Simulation summary

formula; symmetry; system; measured; functional; remark; result
rock-salt cadmium(II) oxide; -; -; optical gap = 2.29 eV (polycrystal, direct, Burstein-shifted, electron concentration 0.9 to 1.6e20 cm-3, photocurrent quantum yield spectra); HSE06 hybrid DFT; -; "calculated widest gap near the Fermi level 0.927 eV; calculated gap between filled and empty levels 0.927 eV"
molybdenum diselenide; -; two-dimensional structure; -; HSE06 hybrid DFT; -; "calculated widest gap near the Fermi level 2.068 eV; calculated gap between filled and empty levels 2.068 eV"
Ga3SeTe2; -; two-dimensional structure; -; HSE06 hybrid DFT; -; "calculated widest gap near the Fermi level 2.325 eV; calculated gap between filled and empty levels 2.325 eV"
Mo3S5Se; -; substitutional Br impurity at the S site (site 1 of 3) in a sheet, 20% Br substitution; -; DFT-LDA; -; "calculated widest gap near the Fermi level 1.373 eV; calculated gap between filled and empty levels 0.000 eV"
SrCaAu4O8; I-4; Cl substituting for O (site 2 of 2), 12.5% Cl; -; SCAN; -; "calculated widest gap near the Fermi level 1.497 eV; calculated gap between filled and empty levels 0.000 eV"
Co2AlO4; Imma; neutral Co-on-Al antisite, 28-atom cell; -; DFT (PBE); -; "calculated widest gap near the Fermi level 0.492 eV; calculated gap between filled and empty levels 0.492 eV"
Mg2VBr6; P-31m; Zn substituting for Mg, 1 in 6; -; DFT (PBEsol); -; "calculated widest gap near the Fermi level 0.809 eV; calculated gap between filled and empty levels 0.809 eV"
ordered Ga0.6Al0.4As; Cm, #8; -; Ga0.6Al0.4As (alloy, F-43m): band gap = 1.92 eV (film, 296 K, band-edge photoluminescence peak energy, composition by AES); HSE06 hybrid DFT; -; "calculated widest gap near the Fermi level 1.716 eV; calculated gap between filled and empty levels 1.716 eV"
CsGaS2-mC16; -; neutral S vacancy defect, 32-atom simulation cell; -; PBE0@PBE; -; "calculated widest gap near the Fermi level 3.737 eV; calculated gap between filled and empty levels 3.737 eV"
ordered AsSbSe0.5Te2.5; Cm, #8; substitutional S impurity at the Te site (site 3 of 5), on 1 of 15 sublattice sites; -; DFT (PBE); -; "calculated widest gap near the Fermi level 0.450 eV; calculated gap between filled and empty levels 0.450 eV"
InSbSe3; -; substitutional P impurity at the Se site (next to 3 Sb) in a sheet, 4.76% P substitution; -; DFT (PBE); -; "calculated widest gap near the Fermi level 0.756 eV; calculated gap between filled and empty levels 0.000 eV"
BN; -; Si substituting for B in a sheet, 1 in 16; -; HSE06 hybrid DFT; doubtful; calculated widest gap near the Fermi level 2.859 eV
Sb3AsSe3; R3m; Sn substituting for As, 1 in 4; -; DFT-LDA; -; "calculated widest gap near the Fermi level 0.515 eV; calculated gap between filled and empty levels 0.000 eV"
Ge2BiSbTe5; Cm; -; -; r²SCAN0; doubtful; "calculated widest gap near the Fermi level 1.165 eV; calculated gap between filled and empty levels 1.165 eV"
Br6Mg2Sn; -; two-dimensional structure; -; DFT (PBE); -; "calculated widest gap near the Fermi level 2.983 eV; calculated gap between filled and empty levels 2.983 eV"
MgZnO2; P-4m2; neutral Zn vacancy, 32-atom cell; Mg0.5Zn0.5O (alloy): band gap = 4.5 eV (film); r²SCANh; -; "calculated widest gap near the Fermi level 2.904 eV; calculated gap between filled and empty levels 0.237 eV; net spin moment of the cell 2 μB; largest spin moment on one atom 0.327 μB"
palladium thiophosphate; P-3m1, #164; substitutional Sb impurity at the P site, on 1 of 4 sublattice sites; undoped Pd3P2S8 (P-3m1): optical gap = 2.2 eV (approximate value); GLLB-SC; -; "calculated widest gap near the Fermi level 2.222 eV; calculated gap between filled and empty levels 2.222 eV"
ordered Mg0.5Zn0.5GeO3; R3, #146; substitutional Cd impurity at the Mg site, on 1 of 4 sublattice sites; -; HSE06@PBE; -; "calculated widest gap near the Fermi level 4.056 eV; calculated gap between filled and empty levels 4.056 eV"
Ba3Zn3P2TeO14; P321; Bi substituting for P, 1 in 4; -; HSE06@PBE; doubtful; calculated widest gap near the Fermi level 2.994 eV
ordered W0.5Mo0.5SeTe; P3m1, #156; neutral antisite Mo on the Te sublattice (next to 3 W), 24-atom simulation cell; -; HSE06 hybrid DFT; -; "calculated widest gap near the Fermi level 0.448 eV; calculated gap between filled and empty levels 0.448 eV; net spin moment of the cell 2 μB; largest spin moment on one atom 1.669 μB"
ordered Ba0.5Ca0.5Ga2O4; Imm2, #44; neutral Ga vacancy defect, 28-atom simulation cell; -; PBE0@PBE; -; "calculated widest gap near the Fermi level 2.738 eV; calculated gap between filled and empty levels 1.901 eV; net spin moment of the cell 3 μB; largest spin moment on one atom 0.383 μB"
ordered Ge0.125Si0.875; Pm, #6; substitutional P impurity at the Si site (site 4 of 7), 3.57% P substitution; -; WC; -; "calculated widest gap near the Fermi level 0.217 eV; calculated gap between filled and empty levels 0.000 eV"
SnSi4C5; R3m; -; -; PBE0; -; "calculated widest gap near the Fermi level 2.565 eV; calculated gap between filled and empty levels 2.565 eV"
chalcopyrite ZGP; -; -; band gap = 2.2 eV (chalcopyrite, 298 K); revPBE; -; "calculated widest gap near the Fermi level 1.236 eV; calculated gap between filled and empty levels 1.236 eV"